Calculated properties

LAK ΔSCF on r²SCAN geometries gives the metal atom (of those within 4 Å) whose 1s level changes most at interstitial H (charge +1) in a-InGaZnO4 model prepared by cooling at 3 K/ps (remark: not checked against measurements; a learned potential made the glass; most sites include a lasting rearrangement of the glass) a Zn 2p ΔBE spread (1σ over the 6 selected sites that are Zn) of 0.36 eV.
LAK with a full core hole on r²SCAN geometries predicts that an O atom (neighbours Zn at 2.01 Å (which has 4 O), In at 2.14 Å (5 O), In at 2.23 Å (5 O), In at 2.32 Å (6 O)) in In-Ga-Zn oxide (amorphous, 5:1:6 metal atomic ratio) (pristine, quenched model 4, 1 eV broadening, energies calibrated against the measured ZnO peak) (remark: such values missed their lab check; a learned potential made the glass) has an O K-edge absorption onset at a cross section of 0.25 Mb of 531.37 eV, an E_centroid (O K-edge XAS, 528–548 eV) of 538.06 eV, an energy position of peak 1 of 2 in the O K-edge X-ray absorption near-edge structure of 533.4 eV and a position of the 2nd of 2 oxygen K-edge absorption peaks of 538.0 eV.
PBE0-D3(BJ)//ωB97X-D3(BJ) gives the gas-phase EI fragmentation Ni(OAc) + e⁻ → [OAc]⁺ (rearrangement ion) + Ni + 2e⁻ (remark: not checked against measurements) a 0 K thermochemical limit for the reaction of 11.61 eV.
HSE06+rVV10 on r²SCAN+rVV10 geometries predicts that one W atom on a free-standing h-BN sheet, one layer thick, with a 21.8° grain boundary built from 5-7 dislocation cores with N-N bonds (deposited from above, final relaxed position, 96 atoms in the periodic sheet) (remark: the cell has a second, opposite boundary) has a highest occupied level relative to vacuum on the atom side of -4.34 eV and a LUMO level, with the atom-side vacuum level as zero of -2.31 eV.
r²SCAN + SOC predicts that SnPd2Li (Fm-3m) (remark: not checked against measurements; the lattice has imaginary phonons at 295 K in one or more functionals) has an areal ballistic conductance for transport normal to the (001) plane of 0.904 ×10¹⁵ S/m², an areal ballistic conductance for transport normal to the (110) plane of 0.896 ×10¹⁵ S/m², an areal ballistic conductance for transport normal to the (111) plane of 0.915 ×10¹⁵ S/m² and a mean ballistic G/A, averaged over all planes of 0.903 ×10¹⁵ S/m².
HSE06-D3(BJ)//r²SCAN+rVV10 gives the reaction Mg* + 2 Cl* + PMe3(g) → Mg vacancy + MgCl2(PMe3)(g) at a top Mg atom (originally bonded to 5 Cl) on MgCl2 (10-14) (lateral cell area of 1.56 nm²) (remark: not checked against measurements) a net reaction energy per atom removed of 2.25 eV.
optB88-vdW//rev-vdW-DF2 gives the surface step HCOOH* + O* → HCOO* + OH* on the (10-11) face of ruthenium (remark: not checked against measurements) a reaction energy with each species adsorbed separately of -0.53 eV.
r²SCAN + a Boltzmann size-effect model predicts that SrAg2Si2 (I4/mmm) ((111) top surface, current in that plane and perpendicular to [1-10], single crystal with fully diffuse surfaces) (remark: not checked against measurements; its bulk resistivity comes from a calculation that missed its lab check) has a thin-film resistivity at 295 K and 5 nm thickness of 17.9 uOhm cm, a thin-film resistivity at 295 K and 10 nm thickness of 13.2 uOhm cm and a thin-film resistivity at 295 K and 20 nm thickness of 10.6 uOhm cm.
r²SCAN+rVV10 gives β-Si3N4(0001) with 6.0 OH and 6.0 NH per nm², after F-for-OH exchange at 0.7 per nm² (lateral cell area of 1.50 nm²) (remark: the starting surface has a lower form) a q_F from Bader charge analysis, averaged over added F with 1 Si in the first coordination shell of -0.88 e and an average F–Si bond length of added F bonded to 1 Si of 1.597 angstrom.
rev-vdW-DF2//r²SCAN+rVV10 gives the reaction Hf(OiPr)4 → C12H27HfO4* + H* (by C-H scission; Hf(OiPr)4 = tetraisopropoxohafnium) at a full inhibitor layer of bis(dimethylamino)dimethylsilane (bound by SiMe2(NMe2)2 → SiC4H12N* + C2H6N*; 1.3 per nm²) on bare W(110) slab (lateral cell area: 1.48 nm²) (remark: not checked against measurements; an unconfirmed saddle; the inhibitors move aside, over an unknown barrier) an apparent barrier (transition state vs. separated reactants) of 0.69 eV, an activation barrier from the adsorbed state of 1.51 eV and an inhibitor-induced shift in transition-state energy (inhibited minus uninhibited surface, each at its best site) of 3.46 eV.
DFT-PBEsol gives 5-atom Sn cluster on the Ta(110) surface (most stable configuration found, no reaction with the surface) (remark: the same calculation in r2SCAN+rVV10 missed its lab check; the program warned about an electronic state) a binding energy per atom relative to free atoms (positive = bound) of 4.68 eV.
r²SCAN + T-matrix and Boltzmann transport gives Rh on Al's site in α-Al2O3 (R-3c) (neutral, 1e20 defects/cm³, averaged over directions) (remark: this method missed its lab check) a κL reduction at room temperature of 21 % and an increase in inverse thermal conductivity at room temperature of 6.5 m K/kW.
DFT-PBEsol gives ZrO2:Ce (Pca2₁, Ce on 6.25% of cation sites) (ε = 0% (biaxial), (111) film, Zr30Ce2O64 SQS supercell, uniform P reversal along the tetragonal-mediated path) (remark: the same calculation in r2SCAN+rVV10 missed its lab check; real films switch at far lower fields) an intrinsic Ec from the steepest slope of the path (forward) of 8.4 MV/cm and an intrinsic Ec from the steepest slope of the path (backward) of 8.4 MV/cm.
PBE0-D3(BJ)/SMD//B3LYP-D4 predicts that the aqueous cleavage of the B-O bond of BF2-OSi(OH)3 (a cluster model of borosilicate glass) by water (3 further explicit waters, in pure water, associative path) (remark: this method missed its lab check; the change with temperature is unreliable) has a log10 of the per-bond transition state theory rate in s⁻¹ at 80 °C in pure H2O of 5.7 and a log10 of the per-bond transition state theory rate in s⁻¹ at 160 °C in pure H2O of 7.2.
r²SCAN-D4//ωB97X-D3(BJ) predicts that the gas-phase dissociation Pt(CO)3 → Pt(CO)2 + CO (remark: not checked against measurements) has a bond strength (BDE, 0 K) of 1.23 eV.
r²SCAN ΔSCF gives a Pt atom (bonded to 9 Pt at 2.73 to 2.83 Å; in the electrode's outer plane) in a stack of metal-insulator-metal structure with Pt(111) electrodes and an amorphous ZrO2 dielectric (remark: atoms' shifts narrowly missed their lab check; one small model of the interface) a relative Pt 4f binding energy (mean line inside the electrode set to zero) of -0.19 eV.
rev-vdW-DF2 gives AlH2F adsorbed on the Al-terminated (110) surface of γ-TiAl (remark: a bond is so stretched that an adsorbate may be little more than its pieces) a shortest adsorbate-to-substrate Al–Ti bond distance of 2.64 angstrom, a nearest-neighbor distance from adsorbate Al to surface Al of 2.77 angstrom, a shortest adsorbate-to-substrate H–Ti bond distance of 1.84 angstrom, a shortest adsorbate-to-substrate H–Al bond distance of 1.76 angstrom, a length of the Al–F bond in the adsorbed state of 1.67 angstrom and a length of the Al–H bond in the adsorbed state of 1.82 angstrom.
r²SCAN+rVV10 gives the band of the antisymmetric N-C stretch of CH3 bonded to N (mixed with the skeletal bend at Si bonded to N and three Si; rock of CH3 bonded to N; one mode per cell) at the reacting site after the step SiMe3(NMe2) → SiMe3* + NMe2* on unpassivated Si(100) reconstructed into asymmetric dimers with p(2×2) periodicity (lateral cell size 1.2 nm²) (remark: the product may have lower forms) a harmonic frequency of 1186 cm^-1 and a harmonic freq. (deuterated, H → D) of 1177 cm^-1.
binary-encounter-Bethe (BEB) theory on Hartree-Fock orbitals with an ωB97M-V threshold predicts that gaseous Sn(NH2)4 (name: tetraamidotin) (remark: not checked against measurements) has a total ionisation cross section σ_ion for 10 eV electrons of 0.209 Å², a total ionisation cross section σ_ion for 12 eV electrons of 0.842 Å², a total ionisation cross section σ_ion for 15 eV electrons of 2.30 Å², a total ionisation cross section σ_ion for 20 eV electrons of 5.16 Å², a total ionisation cross section σ_ion for 30 eV electrons of 9.43 Å² and a total ionisation cross section σ_ion for 50 eV electrons of 13.1 Å².
DFT (r2SCAN) predicts that the gold interstitial (Au_i) in 4H-silicon carbide (P63mc) (total spin moment of 1 μB in the 0 charge state and 0 μB in the -1 charge state, with a metastable structure in the 0 charge state) (remark: one charge is never the lowest (negative U); such energies were too low in their lab check) has a vertical emission energy for radiative capture of an electron by the defect in charge state 0 of 0.36 eV, an optical ionization energy (vertical) for electron detrapping from charge -1 of 1.23 eV, a vertical transition energy for radiative hole capture, initial charge state -1 of 1.37 eV and a vertical optical transition energy for hole ionization at q = 0 of 2.25 eV.
r²SCAN+rVV10 predicts that wurtzite-type AlN with calcium substituted on 25% and titanium on 25% of the cation sites (unstressed single-domain crystal, disorder represented by a single Al24Ca12Ti12N48 quasirandom cell) has an e33 (clamped-ion) of -0.62 C m⁻², an e33^int of 2.43 C m⁻² and an elastic constant C33 without internal-strain relaxation of 335 GPa.
r²SCAN+rVV10 gives an anatase-phase TiO2/HfO2 superlattice with (001) interfaces (3/1 cation-layer period, stress-free, C2 symmetry) (remark: not checked against measurements; its symmetry isn't settled) an average Ti bond length of 1.955 angstrom, a minimum bond length around Ti of 1.886 angstrom, an effective number of nearest neighbors around Ti of 5.9, a maximum deviation of titanium from its ideal crystallographic position of 0.15 angstrom, an average Hf bond length of 2.040 angstrom and a minimum bond length around Hf of 2.002 angstrom.
r²SCAN ΔSCF on r²SCAN+rVV10 geometries gives a Br atom (bonded to 2 Ru of the surface) of reacted SiBr4 (split into BrSi (on Ru), 2 × Br (on Al and Ru) and Br (on Ru)) on clean RuAl(110) slab (adsorption density 1.00 nm⁻²) (remark: not checked against measurements; other products may be lower) a chemical shift of the bromine 3d5/2 binding energy relative to bromine bonded to silicon in SiBr4 vapour, corrected by adding the work function of the adsorbate-free surface of -2.91 eV, an initial-state contribution to the Br 3d5/2 core-level shift relative to Br bonded to Si in gas-phase SiBr4, with the work function of the adsorbate-free surface added of 0.07 eV and a final-state contribution to the Br 3d5/2 core-level shift relative to Br bonded to Si in gas-phase SiBr4, with the work function of the adsorbate-free surface added of -2.98 eV.
DFT (r2SCAN) predicts that wz-GaN with a cation-site Y concentration of 8.33% (fully relaxed, one Ga44Y4N48 SQS, lowest unconstrained polarization switching pathway found for 48 f.u.) (remark: not checked against measurements) has a polarization switching barrier of 95.5 meV per formula unit.
ωB97M-V/SMD//B3LYP-D4 gives Ga–P bond oxidation in Ga(OH)2(H2O)-PH2 (GaP cluster model) by aqueous Br2 (explicit solvation by 3 extra waters, 1 molar etchant, oxidation in more than one elementary step) (remark: this method missed its lab check; the change with temperature is unreliable; rough, as its top isn't a saddle; the metal has fewer neighbors than in many solids, so may react far more easily than its film; the metal may hold too few waters; ωB97M-V's barriers on metals are below measured ones) a ΔG‡ at 80 °C (maximum rise in G from the reactants or any prior minimum) of 22.2 kJ/mol and a log10 k (Eyring, per bond, k in s⁻¹, 80 °C, 1 M etchant) of 9.6.
rev-vdW-DF2 gives the reaction SiCl3F* → SiCl2F* + Cl* on Mo/Si-terminated tetragonal MoSi2(110) (remark: this method missed its lab check; the saddle has no imaginary mode on a rigid slab; the barrier may be too low, as DFT didn't follow the whole path) an activation energy (Ea) relative to the adsorbed reactant state of 0.39 eV and an apparent activation energy relative to the gas-phase reactant of -1.40 eV.
optB88-vdW//rev-vdW-DF2 predicts that splitting of Mo(CO)(NO)* into co-products Mo(CO)* and NO* on the (321) face of molybdenum (remark: this method puts whole depositions too far uphill) has a reaction energy with each species adsorbed separately of 0.45 eV.
DFT (r2SCAN) gives an O vacancy with added NH near the interface of amorphous Al2O3 on amorphous InGaZnO4 (1.5 Å into the amorphous InGaZnO4 from interface 1) (remark: one site in one model; the glass itself may hold the carrier; the same calculation in HSE06 missed its lab check) a (+2/0) charge transition level above the a-InGaZnO4 VBM of 0.97 eV.
r²SCAN+rVV10 predicts that tetragonal Hf0.5Zr0.5O2 in P42/nmc with La at 6.25% and Ti at 3.12% of the cation sites and O vacancies at 1.56% of the O sites for charge neutrality (relaxed lattice parameters and positions (zero stress), one Zr15Hf14La2TiO63 SQS, no configurational averaging) (remark: this method missed its lab check; the tetragonal cell is distorted, and is tetragonal only on average) has a mean static dielectric constant at fixed strain of 44.4, a minimum principal static dielectric constant (clamped, constant strain) of 21.5, a middle principal static relative permittivity at fixed strain of 48.4 and a largest principal static relative permittivity ε^S of 63.2.
r²SCAN+rVV10 predicts that the etch step (*O)3Si(CH3) + HF(g) → (*O)2SiF(CH3) + *OH (HF breaking the Si-O back bond) on amorphous SiO2 surface bearing 4.1 Si-CH3 groups per square nanometer (Si site with initial Si-O bond lengths of 1.61, 1.64 and 1.66 Å and Si-C of 1.84 Å, cleavage of the 1.66 Å bond, 1.45 nm² surface cell) (remark: may include the release of crowding strain; one patch of a glass that a learned potential made; one site of one small amorphous model) has a ΔZPE_rxn (separated reactants → product) of 0.08 eV.
DFT-PBEsol gives wz-Al0.83Sc0.17N with a cation-site Y concentration of 16.7% (fully relaxed, one Al32Sc8Y8N48 SQS, lowest unconstrained polarization switching pathway found for 48 f.u.) (remark: not checked against measurements) a polarization switching barrier of 46.0 meV per formula unit.
LAK + Boltzmann transport with a constant mean free path gives C15b Laves phase SnCu4Mg (structure optimized with r2SCAN) (remark: the same calculation in r2SCAN missed its lab check; the mean Hall coefficient's sign depends on the scattering that is assumed) an ordinary Hall coefficient for ωcτ ≪ 1 at 295 K (RH < 0 for electrons) of 3.48 ×10⁻¹⁰ m³/C.